Simulation summary

At the DFT (r2SCAN) level, a 2D slab of BiSb<sub>3</sub>Se<sub>3</sub>Te<sub>3</sub> in No. 8 (2 layers) (remark: doubtful) shows a valence band maximum below the vacuum level of 5.40 eV.